formula	system	functional	remark	result
amorphous SiO2 with 4.1 OH per nm²	etch step (*O)3SiF + H2S(g) → (*O)2SiF(SH) + *OH (H2S breaking the Si-O back bond), at the Si that starts bonded to F at 1.58, O at 1.60, O at 1.61 and O at 1.63 Å, whose 1.63 Å bond breaks, 1.45 nm² cell	r²SCAN+rVV10	this method missed its lab check on barriers; one patch of a glass that a learned potential made; one site of one small amorphous model; the reference surface relaxed to a lower form; the surface is metastable, as it has a lower form	barrier height ΔE‡ above the adsorbed pre-reaction complex 1.90 eV; transition-state energy relative to the separated reactants 1.48 eV; reverse activation energy 1.85 eV; overall activation energy (maximum energy increase from any state to any subsequent state) 1.90 eV
Br-covered Si(001)-2×1	reaction H(g) + Br* → HBr(g) (abstraction by a radical) at a surface Si atom, 2.36 nm² cell	HSE06-D3(BJ)//r²SCAN+rVV10 with a ωB97M-V cluster correction	r2SCAN+rVV10 missed its lab check on barriers	ΔE‡ (from the adsorbed state) 0.33 eV; transition-state energy relative to the separated reactants 0.33 eV; backward barrier from the adsorbed products 0.87 eV; ΔE‡_overall, largest rise from any state to a subsequent one, desorption step included 0.33 eV